First-principles data

PBE gives CdCu2O3 [Cm] a density of states within about 0.4 eV of the Fermi level of 0.806 states/eV per atom.
PBEsol predicts that PtZrSi [P4/nmm] has a density of states within about 0.4 eV of the Fermi level of 0.657 states/eV per atom and an energy relative to the F-43m order of 546.3 meV/atom.
LDA predicts that Ni5Pt3CoFe3 [Pmm2] has a density of states within about 0.4 eV of the Fermi level of 0.959 states/eV per atom, a spin polarisation near the Fermi level of -44.85 % and a largest spin moment on one atom of 2.821 μB.
PBEsol gives Ru6ZrGe3Si3 [P-6m2] (on the lattice of ZrCo6Ge3Si3) a density of states within about 0.4 eV of the Fermi level of 0.752 states/eV per atom.
LAK predicts that Nb2TiHf3N6 [P-3m1] (+1.5% biaxial strain in the (0001) plane) has a density of states within about 0.4 eV of the Fermi level of 0.352 states/eV per atom.
r²SCAN gives Sn4CuFe6 [R-3m] (at 20 GPa) a density of states within about 0.4 eV of the Fermi level of 0.378 states/eV per atom, a spin polarisation near the Fermi level of -14.12 % and a largest spin moment on one atom of 2.316 μB.
PBE gives V5HfCN5 [P3m1] (-1.2% biaxial strain in the (0001) plane) a density of states within about 0.4 eV of the Fermi level of 0.619 states/eV per atom, an energy relative to the unstrained cell of 4.434 meV/atom and a mean in-plane stress, positive in tension of -6.146 GPa.
PBEsol gives In4AuCo7 [P-6m2] (at 8 GPa) a density of states within about 0.4 eV of the Fermi level of 1.357 states/eV per atom, a spin polarisation near the Fermi level of -64.56 % and a largest spin moment on one atom of 1.490 μB.
PBE gives TaCr2 [P63/mmc] (-1.2% biaxial strain in the (11-20) plane) a density of states within about 0.4 eV of the Fermi level of 0.981 states/eV per atom, an energy relative to the unstrained cell of 4.946 meV/atom and a mean in-plane stress, positive in tension of -4.624 GPa.
r2SCAN+rVV10 gives SbVTe4 [Pmn21] (-3% biaxial strain in the (001) plane) a density of states within about 0.4 eV of the Fermi level of 0.629 states/eV per atom.
r²SCAN gives Ga2NAs [P3m1] a density of states within about 0.4 eV of the Fermi level of 0.072 states/eV per atom.
MS2 predicts that NbSiC2 [P3m1] (+2.4% uniaxial strain along [0001], other dimensions held) has a density of states within about 0.4 eV of the Fermi level of 0.216 states/eV per atom.